DFT results

| Compound | Space group | Case | Functional | Remark | Result |
|---|---|---|---|---|---|
| wurtzite GaN | P63mc | As on N's site next to a vacancy of N, charge 0, spin 1/2, about Cs symmetry, nucleus: N with 4 Ga at 1.92 to 1.97 Å, 4.7 Å from the atom with the most spin | r²SCAN on HSE06 geometries | in a test radical the isotropic part was over 25% off the all-electron value | isotropic ¹⁴N hyperfine coupling a 31.7 MHz; axial ¹⁴N hyperfine coupling b (A∥ = a + 2b) 3.95 MHz |
| InGaZnO4 quenched into the amorphous state at 270 K ps⁻¹ | - | O atom (bonded to 2 In, 1 Ga and 1 Zn; 3.44 Å from the defect) at an O vacancy (charge +2; the missing O was bonded to 1 In and 2 Ga; nearest metals Ga at 1.6 Å, Ga at 2.1 Å, In at 2.3 Å, In at 3.3 Å and Zn at 3.6 Å) | LAK on r²SCAN geometries | such values missed their lab check; a learned potential made the glass; includes a lasting rearrangement of the glass | quadrupole coupling C_Q of ¹⁷O -3.07 MHz |
| AlH3I(ads) on Cu(111) | - | - | optB88-vdW//rev-vdW-DF2 | the same calculation in rev-vdW-DF2 missed its lab check; a bond is so stretched that an adsorbate may be little more than its pieces; some starts fell apart, so it may be short-lived | formation energy (against Al(s), HI(g) and H2(g)) -2.05 eV |
| C interstitial at the asymmetric 86° (8 -9 1 5)/(4 -3 -1 -15) grain boundary in hcp Ru | - | site ranked 53 of 84 by stability with a machine-learned interatomic potential (1 = most stable), 0.97 solute atoms/nm² | DFT-PBEsol | not checked against measurements | segregation energy from its most stable site in bulk Ru (negative if bound) -0.35 eV |
| amorphous 2:1:1 indium-gallium-zinc oxide | - | O atom (bonded to 2 In, 1 Ga and 1 Zn at 1.82 to 2.44 Å), quenched, defect-free, sample ID 2 | LAK on r²SCAN geometries | such values missed their lab check; a learned potential made the glass | quadrupole coupling C_Q of ¹⁷O 4.53 MHz |
| fully dehydroxylated, siloxane-bridged α-quartz SiO2(0001) following uptake of 7.0 HF/nm² on the clean surface | - | simulation cell with a 1.44 nm² cross-section parallel to the surface | r²SCAN+rVV10 | a rebuilt layer, which a real surface needn't reach | number of broken back bonds in the cell 24 |
| AlN (wurtzite), Zn content 16.7% and Hf content 16.7% of cation sites | - | (0001) film, -1% epitaxial strain, one Al32Zn8Hf8N48 SQS supercell, single-domain state | DFT (LDA) | not checked against measurements | elastic constant C11 326 GPa; elastic constant C12 156 GPa; elastic constant C13 133 GPa; elastic constant C33 281 GPa; elastic constant C44 85 GPa |
| diamond cubic Si | Fd-3m | In on Si's site next to interstitial O, charge 0, spin 1/2, about Cs symmetry, nucleus: O with 2 Si at 1.62 to 1.64 Å, part of the defect, 1.62 Å from the atom with the most spin | hybrid DFT (HSE06) | - | isotropic ¹⁷O hyperfine coupling a -37.7 MHz; axial ¹⁷O hyperfine coupling b (A∥ = a + 2b) -7.95 MHz; quadrupole coupling eQVzz/h of ¹⁷O -5.14 MHz; field-gradient asymmetry η 0.43; net spin on the atom (in its Voronoi cell) 0.055 electrons; net s spin on the atom (in its PAW sphere) 0.004 electrons |
| *CH3CH2C(O)CHCHCHCH → *CH3CHC(O)CHCHCHCH + *H over Ni(111) | - | - | harmonic transition-state theory on r²SCAN+rVV10//rev-vdW-DF2 | the same calculation in rev-vdW-DF2 missed its lab check on barriers; close to its periodic image, so may depend on the cell's size | log10 of the backward rate constant in s⁻¹ (300 °C, per site at unit coverages) 7.6 |
| OH-terminated a-MoO3 (4.1 OH/nm²) as a model for molybdenum native oxide | - | reaction C3H9Si* + H2 → C3H10Si + H* at a full inhibitor layer of (dimethylamino)trimethylsilane (bound by SiMe3(NMe2) + H* → SiC3H9* + C2H7N; 2.7 per nm²), 1.46 nm² slab cell, gas phase at 10 Pa | transition-state theory on optB88-vdW//r²SCAN+rVV10 | r2SCAN+rVV10 missed its lab check on layers' densities and losses; one patch of a glass that a learned potential made; the loss may only thin the layer; with estimated vibrations | log10 of the net rate per site in s⁻¹, ignoring competing reactions (150 °C) -26.2; log10 of the net rate per site in s⁻¹, ignoring competing reactions (250 °C) -20.7; log10 of the net rate per site in s⁻¹, ignoring competing reactions (350 °C) -16.9; log10 of the net rate per site in s⁻¹, ignoring competing reactions (450 °C) -14.2 |
| (111)-oriented Pt | - | - | r²SCAN+rVV10 | the program warned about an electronic state | work function 5.83 eV |
| amorphous silicon oxycarbide with 9% C and no H (modelled as Si42C10O64) | - | one Cl2 molecule, at one cell's bottleneck, in a ring of 7 Si and 7 O atoms, centred 2.24 Å from the nearest atom of the undisturbed glass, closest contact Cl to O 2.63 Å | PBE0-D3(BJ) on r²SCAN+rVV10 geometries | not checked against measurements; the glass is a bond-switching model; for the intact gas, which may also react with the glass | barrier to permeation (highest point of the easiest path through the glass, relative to the free gas) 1.80 eV; barrier to diffusion (highest point of the easiest path through the glass, relative to the lowest site) 2.41 eV |
| isolated neutral Ne–In atom pair | - | ΔE = E_pair − ΣE_atom, lowest electronic state identified | scalar-relativistic LDA | not checked against measurements | interaction energy (3 Å apart) -0.046 eV |
| amorphous In-Ga-Zn oxide (In:Ga:Zn = 10:1:1) | - | O atom (bonded to 3 In; to 3 In and 1 Zn without the defect; 3.00 Å from the defect) at an O vacancy (charge 0; the missing O was bonded to 3 In; nearest metals In at 1.3 Å, In at 1.9 Å, In at 2.5 Å, In at 3.6 Å and In at 3.6 Å) | LAK on r²SCAN geometries | such values missed their lab check; a learned potential made the glass; includes a lasting rearrangement of the glass | quadrupole coupling C_Q of ¹⁷O 4.29 MHz |
| the gas-phase reaction GaMe2Et → GaHMe2 + C2H4 | - | - | transition-state theory on ωB97M(2)//PBE0-D3(BJ) | not checked against measurements | log10 of the high-pressure rate constant in s⁻¹ (200 °C) -4.8; log10 of the high-pressure rate constant in s⁻¹ (300 °C) -1.7; log10 of the high-pressure rate constant in s⁻¹ (400 °C) 0.4 |
| indium gallium oxide (amorphous, 1 In per 1 Ga) | - | O atom (of a hydroxyl; neighbours Ga at 1.96 Å (which has 5 O), In at 2.09 Å (6 O); H at 1.008 Å; 1.01 Å from the defect) at interstitial H (charge +1; as a hydroxyl; nearest metals Ga at 2.5 Å, Ga at 2.7 Å, In at 2.7 Å, In at 2.7 Å and Ga at 2.8 Å) | LAK with a full core hole on r²SCAN geometries | such values missed their lab check; a learned potential made the glass | shift of the onset of the O K-edge absorption (relative to the same atom without the defect) 1.96 eV; shift of the centroid of the O K-edge absorption (relative to the same atom without the defect) 1.38 eV |
| gas-phase reaction Pd(EtCp)2 → Pd(EtCp) + EtCp | - | - | PBE0-D3(BJ) | a ground state's spin is unsure | shortest Pd-C distance to the leaving ligand in the reactant 2.359 Å; longest Pd-C distance to the leaving ligand in the reactant 2.379 Å; total Wiberg-Mayer bond order to the leaving ligand 0.89; Bader charge on the leaving ligand in the reactant -0.25 e; electronic dissociation energy to unrelaxed fragments 284 kJ/mol |
| isolated neutral H–Sn atom pair | - | energetically lowest electronic state obtained | scalar-relativistic r²SCAN | - | energy of the next electron configuration found above the lowest (0.35 Å apart) 0.92 eV; energy of the next electron configuration found above the lowest (0.4 Å apart) 0.90 eV; energy of the next electron configuration found above the lowest (0.45 Å apart) 0.90 eV; energy of the next electron configuration found above the lowest (0.5 Å apart) 0.88 eV; energy of the next electron configuration found above the lowest (0.6 Å apart) 0.74 eV; energy of the next electron configuration found above the lowest (0.7 Å apart) 0.45 eV |
| the reaction MoH2Cp2(g) + 10 NH3(g) → Mo(s) + 10 HCN(g) + 16 H2(g) | - | - | r²SCAN+rVV10//rev-vdW-DF2 | this method missed its lab check, putting depositions too far uphill | electronic reaction energy 22.68 eV; reaction free energy with each gas at 1 bar (200 °C) 9.47 eV; reaction free energy with each gas at 1 bar (300 °C) 7.44 eV; reaction free energy with each gas at 1 bar (400 °C) 5.38 eV |
| cleavage of the Si–O bond by aqueous HF2⁻ in the Si(OH)F2-OSiH3 cluster model of SiO2 | - | microsolvated by 4 extra waters, 1 mol/L etchant, associative route | LC-ωPBE-D3(BJ)/SMD//B3LYP-D4 | this method missed its lab check | Gibbs energy barrier at 25 °C (largest rise from the reactants or any minimum reached first, even off the path) 36.2 kJ/mol; log10 of the Eyring rate per bond in s⁻¹ (25 °C, 1 mol/L of etchant) 6.5 |
| amorphous In-Ga oxide (In:Ga = 3:1) | - | O atom (bonded to 4 In; to 3 In without the defect; 2.89 Å from the defect) at interstitial H (charge +1; as a hydroxyl; nearest metals In at 2.6 Å, In at 2.7 Å, In at 2.8 Å, In at 2.9 Å and In at 3.0 Å) | DFT (r2SCAN) | such values missed their lab check; a learned potential made the glass; includes a lasting rearrangement of the glass | quadrupole coupling C_Q of ¹⁷O -3.55 MHz; field-gradient asymmetry η 0.89 |
| hydroxylated monoclinic ZrO2(-111), with 4.5 bridging OH per nm² | - | reaction O-H* + Ru(EtCp)2 → O-Ru(EtCp)* + EtCpH (Ru(EtCp)2 = bis(ethylcyclopentadienyl)ruthenium) at a full inhibitor layer of aniline (bound by aniline + OH* → C6H6N* + H2O; 2.3 per nm²), 1.33 nm² cell | ωB97M-V//r²SCAN+rVV10 | not checked against measurements; from a constrained structure, not a true saddle | transition-state energy (relative to the separated reactants) 1.16 eV; activation barrier (from the adsorbed state) 2.35 eV; shift of the transition-state energy by the inhibitor (inhibited less uninhibited surface, each at its best site) 0.15 eV |
| hydroxylated m-HfO2(-111) with 2.3 terminal and 2.3 bridging OH groups per nm² | - | band of the O-H stretch of hydrogen-bonded OH bonded to two Hf (one mode per cell) at the reacting site after the step O-H* + SiMe3(NMe2) → O-SiMe3* + HNMe2, cell covering 1.3 square nanometres | DFT-PBEsol | such values missed their lab check in r2SCAN+rVV10; the product may have lower forms | harmonic wavenumber 2844 cm-1 |
| pseudomorphic Nb/TiN(111) with a clean, Ti-terminated substrate | - | - | r²SCAN+rVV10 | - | lower principal misfit strain (positive if stretched) (against its own bcc (110)) -9.3 %; higher principal misfit strain (positive if stretched) (against its own bcc (110)) 11.1 %; biaxial misfit strain (positive if stretched) (against fcc (111) at the same volume per atom) 1.8 % |